Computed values

PBEsol run on Ge2Bi2Te5 [Cm, No. 8], +1% biaxial strain in the (100) plane finished: strain energy per atom = 1.892 meV/atom, average in-plane stress (σxx + σyy)/2 (tensile > 0) = 0.907 GPa
SevenNet-l3i5 (machine-learned potential) run on alpha-quartz SiO2 [P3121], +2% uniaxial strain along [0001], other dimensions held finished: strain energy per atom = 1.433 meV/atom, uniaxial stress (tension positive) = 1.701 GPa
PBEsol run on ordered HfSe1.5Te0.5, sheet, +1.6% biaxial strain in its plane finished: strain energy per atom = 4.414 meV/atom, average in-plane stress (tensile positive) = 1.110 N/m, density of states N(E) averaged over approximately EF ± 0.2 eV = 0.083 states/eV per atom
PET-MAD-S 1.6 (machine-learned potential) run on intermetallic AlCu [P-6m2, No. 187], +2% uniaxial strain along [1-100], other dimensions held finished: strain energy per atom = 2.574 meV/atom, uniaxial stress (tension positive) = 3.090 GPa
PET-OMAD-S (machine-learned potential) run on GaSbP6 [R3m, No. 160], +2% biaxial strain in the (0001) plane finished: strain energy per atom = 5.367 meV/atom, average in-plane stress (σxx + σyy)/2 (tensile > 0) = 2.257 GPa
PET-MAD-S 1.6 (machine-learned potential) run on cobalt hafnium silicide Co4Hf4Si7 [I4/mmm, No. 139], -3% biaxial strain in the (001) plane finished: strain energy per atom = 33.13 meV/atom, average in-plane stress (σxx + σyy)/2 (tensile > 0) = -13.79 GPa
MACE-MPA-0 (machine-learned potential) run on PdNi3 [Cmmm], -3.6% biaxial strain in the (100) plane, other dimensions held finished: strain energy per atom = 51.90 meV/atom, average in-plane stress (σxx + σyy)/2 (tensile > 0) = -21.05 GPa
MACE-MPA-0+D3(BJ) (machine-learned potential) run on calcium zinc oxide CaZnO2 [P-4m2, No. 115], +1.5% biaxial strain in the (001) plane, other dimensions held finished: strain energy per atom = 6.192 meV/atom, average in-plane stress (σxx + σyy)/2 (tensile > 0) = 4.914 GPa
MACE-MPA-0 (machine-learned potential) run on intermetallic Ni3Ag2CuSn2 [Pm, No. 6], +1.5% biaxial strain in the (010) plane, other dimensions held finished: strain energy per atom = 4.621 meV/atom, average in-plane stress (σxx + σyy)/2 (tensile > 0) = 3.064 GPa
r²SCAN+rVV10 run on ordered AlSe0.5S0.5 [R3m, No. 160], +2.4% biaxial strain in the (0001) plane finished: strain energy per atom = 10.67 meV/atom, average in-plane stress (σxx + σyy)/2 (tensile > 0) = 2.998 GPa
PBE run on half-Heusler titanium cobalt antimonide [F-43m, No. 216], -2.4% biaxial strain in the (111) plane finished: strain energy per atom = 16.33 meV/atom, average in-plane stress (σxx + σyy)/2 (tensile > 0) = -6.393 GPa
GFN1-xTB (tight binding) run on beta-silicon carbide, +1.5% biaxial strain in the (110) plane finished: strain energy per atom = 7.181 meV/atom, average in-plane stress (σxx + σyy)/2 (tensile > 0) = 6.666 GPa
CHGNet 0.3.0 (machine-learned potential) run on Heusler LiAg2In [Fm-3m], +1% uniaxial strain along [111] finished: strain energy per atom = 0.098 meV/atom, uniaxial stress (tension positive) = 0.209 GPa
PBEsol run on Si2CGe [Cm, No. 8], +2.4% biaxial strain in the (010) plane (remark: doubtful) finished: strain energy per atom = 8.763 meV/atom, average in-plane stress (σxx + σyy)/2 (tensile > 0) = 4.418 GPa
LDA run on boron nitride, sheet, -1.5% biaxial strain in its plane finished: strain energy per atom = 14.69 meV/atom, average in-plane stress (tensile positive) = -5.965 N/m
EAM (force field) run on intermetallic Fe4Co3Pd [Im-3m, No. 229], +1.2% shear strain between [001] and [110] finished: strain energy per atom = 0.630 meV/atom, shear component of the stress tensor = 1.424 GPa
PBE run on dolomite-type MgCdC2O6 [R-3], -1.5% biaxial strain in the (0001) plane, other dimensions held finished: strain energy per atom = 4.962 meV/atom, average in-plane stress (σxx + σyy)/2 (tensile > 0) = -4.588 GPa
r²SCAN run on Ag [R-3m], +3% uniaxial strain along [1-100], other dimensions held (remark: doubtful) finished: strain energy per atom = 6.645 meV/atom
MACE-MPA-0 (machine-learned potential) run on W6Mo [R-3], +3% biaxial strain in the (0001) plane finished: strain energy per atom = 43.57 meV/atom, average in-plane stress (σxx + σyy)/2 (tensile > 0) = 13.84 GPa
PET-OMat-S (machine-learned potential) run on cubic perovskite cesium cadmium fluoride, +2% biaxial strain in the (001) plane finished: strain energy per atom = 4.464 meV/atom, average in-plane stress (σxx + σyy)/2 (tensile > 0) = 1.804 GPa
SevenNet-0 (machine-learned potential) run on ordered Sc0.6In0.4N [I4/mmm, No. 139], +2.25% uniaxial strain along [001] finished: strain energy per atom = 4.305 meV/atom, uniaxial stress (tension positive) = 4.968 GPa
r²SCAN run on zirconium tin selenide ZrSnSe4, sheet, +3% biaxial strain in its plane finished: strain energy per atom = 17.41 meV/atom, average in-plane stress (tensile positive) = 2.045 N/m
MACE-MPA-0 (machine-learned potential) run on Ge2Si2C [R3m, No. 160], -3% biaxial strain in the (0001) plane, other dimensions held finished: strain energy per atom = 17.82 meV/atom, average in-plane stress (σxx + σyy)/2 (tensile > 0) = -5.872 GPa
rigid-ion Morse (force field) run on ordered Sn0.5Ge0.5O2 [Cmmm, No. 65], +3.6% shear strain between [001] and [010] finished: strain energy per atom = 3.850 meV/atom, shear component of the stress tensor = 3.233 GPa
MACE-MPA-0 (machine-learned potential) run on CsRbSnBr2Cl4 [I-4m2], +1.5% shear strain between [100] and [001] finished: strain energy per atom = 0.137 meV/atom, shear component of the stress tensor = 0.084 GPa
PET-OMat-S (machine-learned potential) run on Ti3Ta3C4Si2 [P3m1], -1.6% biaxial strain in the (0001) plane finished: strain energy per atom = 7.776 meV/atom, average in-plane stress (σxx + σyy)/2 (tensile > 0) = -6.393 GPa
PET-OMat-S (machine-learned potential) run on ThCr2Si2 [I4/mmm], +3% biaxial strain in the (001) plane, other dimensions held finished: strain energy per atom = 21.70 meV/atom, average in-plane stress (σxx + σyy)/2 (tensile > 0) = 6.374 GPa
PBE run on lithium zinc tin sulfide Li2ZnSnS4 [I-42m, No. 121], +1.5% uniaxial strain along [100], other dimensions held finished: strain energy per atom = 0.915 meV/atom, uniaxial stress (tension positive) = 0.880 GPa
rSCAN run on SnHgSeTe [Pmm2], +4.5% uniaxial strain along [010] (remark: doubtful) finished: strain energy per atom = 13.40 meV/atom
PET-OMAD-S+D3(BJ) (machine-learned potential) run on SnF4 [I4/mmm], -0.8% biaxial strain in the (001) plane finished: strain energy per atom = 1.524 meV/atom, average in-plane stress (σxx + σyy)/2 (tensile > 0) = -2.380 GPa
MACE-MPA-0+D3(BJ) (machine-learned potential) run on cesium gold selenide CsAu3Se2 [P-3m1, No. 164], -0.75% biaxial strain in the (10-10) plane finished: strain energy per atom = 0.270 meV/atom, average in-plane stress (σxx + σyy)/2 (tensile > 0) = -0.188 GPa
LDA run on PbSnSTe [C2/m, No. 12], -0.5% uniaxial strain along [010] finished: strain energy per atom = 0.131 meV/atom, uniaxial stress (tension positive) = -0.293 GPa